Calculated properties

When HfCoSi (space group F-43m) is calculated with MS2, the E_f is -0.5 eV/atom.